DFT results

crystal; space group; case; functional; remark; result
CaTiF6; Fm-3m; -1% biaxial strain in the (001) plane; WC; doubtful; electron effective mass 4.12 mₑ
Ga3In2As2Sb3; Imm2, no. 44; -; r²SCAN; -; calculated E_g 0.00 eV
GaIn2SbAs4; I-42m, no. 121; -; MACE-MPA-0 (machine-learned potential); -; "Hill shear modulus 7.57 GPa; E_Hill 21.54 GPa; C11 57.50 GPa; C12 43.09 GPa; C13 41.82 GPa; C33 49.69 GPa"
BAl6P6Sb; R3m, no. 160; -; r²SCAN; -; E_f -0.45 eV/atom
PtIrBa2Se6; Fm-3m, no. 225; -; MACE-MPA-0 (machine-learned potential); -; cell volume per atom 26.0 A^3/atom
Cu2KCsC4; P4/mmm, no. 123; +0.5% biaxial strain in the (001) plane; PET-OMat-S (machine-learned potential); -; "energy relative to the unstrained structure 0.164 meV/atom; average in-plane normal stress (+ tensile, − compressive) 0.199 GPa"
As2S3; Pnma; -; rev-vdW-DF2; -; hole effective mass m_h* harmonically averaged over directions 0.786 mₑ
TaCu2; Fmmm; -; RPA@r2SCAN; -; E_f 0.12 eV/atom